compound  system  theory  remark  result
amorphous HfO$_2$ surface bearing 6.7 OH groups per nm²  reaction MoO2Cl2 → MoO2Cl* + Cl* at a full inhibitor layer of trimethoxy(propyl)silane (bound by Si(nPr)(OMe)3 + H* → SiC5H13O2* + CH4O; 2.5 per nm²), 1.19 nm² periodic slab, gas held at 10 Pa  transition-state theory on optB88-vdW//r2SCAN+rVV10  not checked against measurements; from a constrained structure, not a true saddle; one patch of a glass that a learned potential made; the top may be a constrained point on the way into the layer; with estimated vibrations  Arrhenius activation energy of the surface reaction starting from the adsorbed state at 400 °C 0.40 eV; decadic logarithm of the rate coefficient in s⁻¹ for reaction out of the adsorbed state at 400 °C 9.2; log10 of the one-way (forward) rate per site in s⁻¹ at 400 °C, with no reverse reaction -0.3
clean Ru(0001)  reaction [C5H6O2]H* + HfCp(NMe2)3 → [C5H6O2]Hf(C5H5)(NMe2)2* + HNMe2 (HfCp(NMe2)3 = (cyclopentadienyl)tris(dimethylamido)hafnium) at a full inhibitor layer of acetylacetone (enol) (bound by Hacac → C5H7O2* + ½ H2; 2.5 per nm²), less one molecule per cell,, 1.57 nm² periodic slab, gas held at 10 Pa  transition-state theory on r2SCAN+rVV10  not checked against measurements; with estimated vibrations  Arrhenius activation energy of the surface reaction starting from the adsorbed state at 250 °C 0.10 eV; log₁₀ of the Arrhenius prefactor for the surface reaction starting from the adsorbed state, in s⁻¹, at 250 °C 8.4; decadic logarithm of the rate coefficient in s⁻¹ for reaction out of the adsorbed state at 250 °C 7.4; decadic logarithm of the reverse reaction rate constant, k in s⁻¹, at 250 °C 9.0; log10 of the reaction probability per impingement at T = 250 °C -1.2
clean Cu(111)  reaction SiMe3Cl → C3H8ClSi* + H* (by C-H scission; SiMe3Cl = chlorotrimethylsilane), 0.88 nm² periodic slab, gas held at 10 Pa  transition-state theory on optB88-vdW//r2SCAN+rVV10  r2SCAN+rVV10 missed its lab check on sticking probabilities  Arrhenius activation energy of the surface reaction starting from the adsorbed state at 250 °C 1.40 eV; decadic logarithm of the rate coefficient in s⁻¹ for reaction out of the adsorbed state at 250 °C -1.4; decadic logarithm of the reverse reaction rate constant, k in s⁻¹, at 250 °C 5.8; log10 of the reaction probability per impingement at T = 250 °C -12.7
bare W(110)  reaction Ru(dmpd)2 → C14H21Ru* + H* (by C-H scission; Ru(dmpd)2 = bis(2,4-dimethylpentadienyl)ruthenium), 1.13 nm² cell, gas at 10 Pa  transition-state theory on optB88-vdW//r2SCAN+rVV10  r2SCAN+rVV10 missed its lab check on sticking probabilities; crowded by its periodic images; the adsorbed molecule has a nearly broken bond  Arrhenius activation energy of the surface reaction starting from the adsorbed state at 250 °C 0.42 eV; decadic logarithm of the rate coefficient in s⁻¹ for reaction out of the adsorbed state at 250 °C 8.6
amorphous SiO$_2$ surface bearing 4.1 OH groups per nm²  reaction O-H* + Ta(NMe2)5 → O-Ta(NMe2)4* + HNMe2 (Ta(NMe2)5 = pentakis(dimethylamido)tantalum) at a full inhibitor layer of acetic acid (bound by AcOH + OH* → C2H3O2* + H2O; 3.4 per nm²), 1.45 nm² periodic slab, gas held at 10 Pa  transition-state theory on optB88-vdW//r2SCAN+rVV10  not checked against measurements; one patch of a glass that a learned potential made; the slab has a lower form; with estimated vibrations  Arrhenius activation energy of the surface reaction starting from the adsorbed state at 250 °C 1.45 eV; decadic logarithm of the rate coefficient in s⁻¹ for reaction out of the adsorbed state at 250 °C -0.9; log10 of the reaction probability per impingement at T = 250 °C -14.5
bare TiN(100)  reaction Ru(tmm)(CO)3 → Ru(tmm)(CO)2* + CO* (Ru(tmm)(CO)3 = tricarbonyl(trimethylenemethane)ruthenium) at a full inhibitor layer of benzotriazole (bound by benzotriazole → C6H4N3* + ½ H2; 5.0 per nm²), 1.78 nm² cell, gas at 10 Pa  transition-state theory on rev-vdW-DF2//r2SCAN+rVV10  not checked against measurements; a surface atom is drawn up, over an unknown barrier; from a constrained structure, not a true saddle; its electronic state is in doubt; with estimated vibrations  Arrhenius activation energy of the surface reaction starting from the adsorbed state at 250 °C 6.32 eV; decadic logarithm of the rate coefficient in s⁻¹ for reaction out of the adsorbed state at 250 °C -49.6; log10 of the reaction probability per impingement at T = 250 °C -65.2
clean Pt(111)  reaction [C2H3O2]* + MoCl5 → Cl* + [C2H3O2]MoCl4* at a full inhibitor layer of acetic acid (bound by AcOH → C2H3O2* + ½ H2; 7.2 per nm²), 1.67 nm² periodic slab, gas held at 10 Pa  transition-state theory on optB88-vdW//r2SCAN+rVV10  not checked against measurements; an unconfirmed saddle; each molecule is taken to wait as the bound ion; the adsorbed precursor is ionized, so this holds only at about one per cell; with estimated vibrations  Arrhenius activation energy of the surface reaction starting from the adsorbed state at 400 °C 2.67 eV; decadic logarithm of the rate coefficient in s⁻¹ for reaction out of the adsorbed state at 400 °C -8.1
NH$_2$- and H-passivated Si(100)-(2×1) with one of each on every dimer and the NH$_2$ groups lined up on a single side of the row  reaction NH2* + aniline → NHPh* + NH3, 1.18 nm² periodic slab, gas held at 10 Pa  transition-state theory on r2SCAN+rVV10  this method missed its lab check on sticking probabilities; with estimated vibrations  Arrhenius activation energy of the surface reaction starting from the adsorbed state at 250 °C 1.35 eV; log₁₀ of the Arrhenius prefactor for the surface reaction starting from the adsorbed state, in s⁻¹, at 250 °C 11.4; decadic logarithm of the rate coefficient in s⁻¹ for reaction out of the adsorbed state at 250 °C -1.7; decadic logarithm of the reverse reaction rate constant, k in s⁻¹, at 250 °C -0.1; log10 of the reaction probability per impingement at T = 250 °C -13.3
amorphous Al$_2$O$_3$ surface bearing 7.2 OH groups per nm²  reaction [C4H10O3Si]H* + MoO2Cl2 → [C4H10O3Si]MoO2Cl* + HCl at a full inhibitor layer of butyltrihydroxysilane (bound by Si(nBu)(OH)3 + OH* → SiC4H11O3* + H2O; 3.6 per nm²), 1.11 nm² periodic slab, gas held at 10 Pa  transition-state theory on rev-vdW-DF2//r2SCAN+rVV10  not checked against measurements; an unconfirmed saddle; one patch of a glass that a learned potential made; the slab has a lower form; with estimated vibrations  Arrhenius activation energy of the surface reaction starting from the adsorbed state at 400 °C 0.80 eV; decadic logarithm of the rate coefficient in s⁻¹ for reaction out of the adsorbed state at 400 °C 7.2; log10 of the reaction probability per impingement at T = 400 °C -6.9
a-Si$_3$N$_4$ surface bearing 4.3 NH$_2$ groups and 4.3 NH groups per nm²  reaction [C5HF6O2]* + Mo(CO)6 → [C5HF6O2]Mo(CO)5* + CO at a full inhibitor layer of hexafluoroacetylacetone (enol) (bound by Hhfac + NH2* → C5HO2F6* + NH3; 1.7 per nm²), less one molecule per cell,, 1.16 nm² periodic slab, gas held at 10 Pa  transition-state theory on HSE06-D3(BJ)//r2SCAN+rVV10  not checked against measurements; its edge-sharing tetrahedra may be unusually reactive; one patch of a glass that a learned potential made; the slab has a lower form; with estimated vibrations  Arrhenius activation energy of the surface reaction starting from the adsorbed state at 250 °C 1.48 eV; decadic logarithm of the rate coefficient in s⁻¹ for reaction out of the adsorbed state at 250 °C -1.3; decadic logarithm of the reverse reaction rate constant, k in s⁻¹, at 250 °C 8.3; log10 of the desorption rate constant of the gaseous product in s⁻¹ at 250 °C 13.0; log10 of the reaction probability per impingement at T = 250 °C -11.7
bare C54-phase TiSi$_2$(001)  reaction RuCpEt(CO)2 → C9H9O2Ru* + H* (by C-H scission; RuCpEt(CO)2 = dicarbonyl(cyclopentadienyl)(ethyl)ruthenium), 1.57 nm² periodic slab, gas held at 10 Pa  transition-state theory on optB88-vdW//r2SCAN+rVV10  r2SCAN+rVV10 missed its lab check on sticking probabilities; includes a rearrangement of the surface; the adsorbed molecule has a nearly broken bond; the slab has a lower form; with estimated vibrations  Arrhenius activation energy of the surface reaction starting from the adsorbed state at 250 °C 0.69 eV; decadic logarithm of the rate coefficient in s⁻¹ for reaction out of the adsorbed state at 250 °C 6.1
amorphous TiO$_2$ surface bearing 4.1 OH groups per nm²  reaction C4H12NOSi* + H2 → C4H13NOSi + H* at a full inhibitor layer of bis(dimethylamino)dimethylsilane (bound by SiMe2(NMe2)2 + H* → SiC4H12N* + C2H7N; 2.0 per nm²), 1.46 nm² periodic slab, gas held at 10 Pa  transition-state theory on optB88-vdW//r2SCAN+rVV10  r2SCAN+rVV10 missed its lab check on layers' densities and losses; one patch of a glass that a learned potential made  Arrhenius activation energy of the surface reaction starting from the adsorbed state at 250 °C 1.79 eV; decadic logarithm of the rate coefficient in s⁻¹ for reaction out of the adsorbed state at 250 °C -5.7; decadic logarithm of the reverse reaction rate constant, k in s⁻¹, at 250 °C 11.8; E$_A$ (Arrhenius) for volatile product desorption at 250 °C 1.03 eV; log10 of the desorption rate constant of the gaseous product in s⁻¹ at 250 °C 8.8; log10 of the reaction probability per impingement at T = 250 °C -22.5
amorphous Ta$_2$O$_5$ substrate (OH coverage 4.7 nm⁻²) bearing the MoCl$_4$* and Cl* fragments of MoCl$_5$ in a relaxed configuration where Mo has pulled one O off the surface  reaction MoOCl4* + H2 → MoHOCl3* + HCl, 1.27 nm² periodic slab, gas held at 10 Pa  transition-state theory on ωB97M-V//r2SCAN+rVV10  not checked against measurements; one patch of a glass that a learned potential made; the precursor's own reaction is doubtful; the reference surface relaxed to a lower form; the slab has a lower form  Arrhenius activation energy of the surface reaction starting from the adsorbed state at 250 °C 1.25 eV; decadic logarithm of the rate coefficient in s⁻¹ for reaction out of the adsorbed state at 250 °C -1.9; decadic logarithm of the reverse reaction rate constant, k in s⁻¹, at 250 °C 8.4; log10 of the reaction probability per impingement at T = 250 °C -14.3
(3 NH$_2$ + 1 NH$_3$) per 4 top Al atoms on AlN(0001)  reaction Mo(cht)(CO)3 → Mo(cht)(CO)2* + CO (Mo(cht)(CO)3 = tricarbonyl(cycloheptatriene)molybdenum), 1.00 nm² periodic slab, gas held at 10 Pa  transition-state theory on optB88-vdW//r2SCAN+rVV10  r2SCAN+rVV10 missed its lab check on sticking probabilities; the polar slab has an unscreened field  Arrhenius activation energy of the surface reaction starting from the adsorbed state at 250 °C 1.68 eV; decadic logarithm of the rate coefficient in s⁻¹ for reaction out of the adsorbed state at 250 °C -3.4; decadic logarithm of the reverse reaction rate constant, k in s⁻¹, at 250 °C 7.2; log10 of the reaction probability per impingement at T = 250 °C -14.2
hydroxylated m-ZrO$_2$(-111) with 4.5 × 10¹⁴ bridging OH/cm²  reaction [C4H12NSi]* + Ru(EtCp)2 → EtCp* + [C4H12NSi]Ru(EtCp)* (Ru(EtCp)2 = bis(ethylcyclopentadienyl)ruthenium) at a full inhibitor layer of bis(dimethylamino)dimethylsilane (bound by SiMe2(NMe2)2 + H* → SiC4H12N* + C2H7N; 2.3 per nm²), 1.33 nm² periodic slab, gas held at 10 Pa  transition-state theory on HSE06-D3(BJ)//r2SCAN+rVV10  not checked against measurements; from a constrained structure, not a true saddle; the reference layer relaxed to a lower form; with estimated vibrations  Arrhenius activation energy of the surface reaction starting from the adsorbed state at 250 °C 5.79 eV; decadic logarithm of the rate coefficient in s⁻¹ for reaction out of the adsorbed state at 250 °C -43.3; log10 of the reaction probability per impingement at T = 250 °C -56.3